Simulation summary

When Li<sub>4</sub>MgCd<sub>3</sub> in P-4m2, no. 115 is calculated with r2SCAN, the visible transmittance T<sub>vis</sub> at a film thickness of 10 nm is 72 %, the spectral extent of optical hyperbolicity is 0.00 eV and the average interband dielectric loss factor ε″ over the 800–2500 nm band is 18. We ran r2SCAN on Ca<sub>2</sub>InSbN in P4/mmm, no. 123 and found that its visible transmittance T<sub>vis</sub> at a film thickness of 10 nm is 23 %, its spectral extent of optical hyperbolicity is 0.53 eV and its average interband dielectric loss factor ε″ over the 800–2500 nm band is 7.3. We ran r2SCAN on Y<sub>2</sub>Sc<sub>3</sub>S<sub>7</sub> in C2/m, no. 12 and found that its visible transmittance T<sub>vis</sub> at a film thickness of 10 nm is 86 %, its spectral extent of optical hyperbolicity is 0.61 eV and its average interband dielectric loss factor ε″ over the 800–2500 nm band is 3.4. When Sc<sub>2</sub>HfZr<sub>3</sub>N<sub>6</sub> in C2/m, no. 12 is calculated with r2SCAN, the visible transmittance T<sub>vis</sub> at a film thickness of 10 nm is 81 %, the spectral extent of optical hyperbolicity is 0.00 eV and the average interband dielectric loss factor ε″ over the 800–2500 nm band is 13.